DFT results

DFT (r2SCAN) gives the (100) face of orthorhombic TaNbIr [Cmmm, orthorhombic] a CH₄ adsorption energy ΔE_ads in the molecular state from r2SCAN of -0.28 eV.
DFT (r2SCAN) gives the (111) face of cubic RuBe₅ [F-43m, cubic] a CH₄ adsorption energy ΔE_ads in the molecular state from r2SCAN of -0.06 eV.
DFT (r2SCAN) predicts that the (10-10) face of trigonal BaMgO₂ [P3₁21, trigonal] has a CH₄ adsorption energy ΔE_ads in the molecular state from r2SCAN of -0.18 eV.
DFT (r2SCAN) gives the (110) surface of Nd3PtCl3 [I4132] a CH₄ adsorption energy ΔE_ads in the molecular state from r2SCAN of -0.20 eV.